formula; space group; system; functional; remark; result
HfN₄Ti₅V₂; Pm, monoclinic; -; SCAN+rVV10; -; average DOS within approximately ±0.4 eV of the Fermi level 0.534 states/eV per atom
AgAuY₆Zn₄; I4/mmm, tetragonal; -; r²SCAN+rVV10; -; formation energy -0.49 eV atom⁻¹
IrSnZr; P6̄2c, hexagonal; In_Sn, 1 in 12; HSE06 hybrid DFT; -; energy of substitution 0.40 eV
CoCuSn₄; P4/mmm, tetragonal; -; PET-OMat-S (machine-learned potential); -; volume 21.2 Å³/atom
Na3AgAu2C6; C2/m; -; r2SCAN meta-GGA; -; volume 18.1 Å³/atom
Cd₂HgMg₂Te₅; C2, monoclinic; neutral V_Te (next to 2 Cd and 2 Mg), 30-atom cell, from the pure elements; r²SCAN+SOC; doubtful: it includes the strain energy of another functional's geometry; formation enthalpy 3.09 eV
V5Se2S2; C2/m; (001) surface, 6.4 Å film; DFT (PBEsol); -; computed band-gap energy 0.00 eV
CsBi2F7; Cmmm; (100) surface, 3.6 Å film; HSE06 hybrid DFT; -; γ_surf 0.23 J/m2
Sr2LaYO8; Cm; -; HSE06 hybrid DFT; -; computed band-gap energy 0.00 eV
As₃Ga₄N; Pm, monoclinic; S_As (site 1 of 3), 1 in 12; HSE06 hybrid DFT; -; computed energy gap between occupied and unoccupied states 0.000 eV
Cl₃KMn; P4/mbm, tetragonal; (100)-oriented surface, 6.9 Å film; BLYP; not the ground state; CBM depth below vacuum 3.36 eV
Ga₂In₃Sn₂; C2/m, monoclinic; -; HSE06 hybrid DFT; doubtful: it includes the strain energy of another functional's geometry; formation energy 0.08 eV atom⁻¹
hexagonal GdInO₃; -; F_O (site 4 of 4), 1 in 18; HSE06 hybrid DFT; -; "computed max. energy gap near E_F 2.721 eV; computed energy gap between occupied and unoccupied states 0.000 eV"
NTiV; P3m1, trigonal; neutral Vac_N, 27-atom cell, from the pure elements; DFT-LDA; doubtful: it includes the strain energy of another functional's geometry; formation enthalpy 5.05 eV
GdVO4; -; (100) film, about 7 Å thick; HSE06 hybrid DFT; -; ionization potential (IP) 8.32 eV
AgPd₃Te; P2₁/m, monoclinic; (010)-oriented surface, 9.4 Å film; WC; -; average DOS within approximately ±0.2 eV of the Fermi level 0.460 states/eV per atom
MgSiTe₄Tl₂; I4̄2m, tetragonal; (100)-oriented surface, 16.7 Å film; DFT (PBEsol); -; CBM depth below vacuum 4.55 eV
Fe8Pt6CoPd; P-1; -; EAM (force field); -; compression modulus 199 GPa
AlHf₂MgNi₄; P3̄m1, trigonal; (101̄0)-oriented surface, 3.6 Å film; DFT-LDA; -; average DOS within approximately ±0.2 eV of the Fermi level 0.776 states/eV per atom
CuHf₅Pb₃; P6₃/mcm, hexagonal; Ta_Hf (8-fold site), 10% Ta; DFT (PBEsol); -; average DOS within approximately ±0.4 eV of the Fermi level 0.686 states/eV per atom
CuO₄S; P4̄2c, tetragonal; (101)-oriented surface, 3.9 Å film; HSE06 hybrid DFT; -; max. atomic spin moment m_s 0.734 μ_B
AsIn₄P₂Sb; I4̄, tetragonal; Ge_As, 1 in 5; HSE06 hybrid DFT; -; "computed max. energy gap near E_F 0.626 eV; computed energy gap between occupied and unoccupied states 0.000 eV"
Co₈Ga; I4/mmm, tetragonal; (001)-oriented surface, 3.5 Å film; HISS; -; computed band-gap energy 0.00 eV
AgZn₄; I4/m, tetragonal; (110)-oriented surface, 13.0 Å film; SCAN+rVV10; -; work function Φ 4.35 eV
Cu₄NiPt₅; P4/mmm, tetragonal; (110)-oriented surface, 7.7 Å film; EAM (force field); -; γ_surf 2.48 J/m2
S₄SnW; P3̄m1, trigonal; Cl_S (site 3 of 4), 1 in 24; r²SCAN+D3(BJ); -; "unit cell dimension a 3.379 Å; c-axis length 24.54 Å; average bond length at the dopant site (3 nearest neighbors) 2.550 Å; change in cell volume per atom 0.426 %"
MnPd14Ga; P4/mmm; neutral Pd vacancy (site 5 of 5), 32-atom cell; r²SCAN+rVV10; doubtful; total spin moment per cell 12.54 μ_B
Ti4Rh4As3P; P-43m; -; DFT (PBEsol); doubtful; static dielectric constant 25.9
AsGeY₂; Cmcm, orthorhombic; -; r²SCAN-L; -; computed band-gap energy 0.00 eV
La₃N₃Pd₂Si₂; I4/mmm, tetragonal; (100)-oriented surface, 5.8 Å film; r2SCAN meta-GGA; -; work function Φ 2.71 eV
C₄MoNb₆Ta; P3m1, trigonal; neutral V_C (site 2 of 4), 48-atom cell; HSE12s; -; average DOS within approximately ±0.4 eV of the Fermi level 0.362 states/eV per atom
Ag₃BiCd₂O₆; C2/m, monoclinic; (010)-oriented surface, 5.1 Å film; v2-sregTM; -; ionization potential (IP) 5.11 eV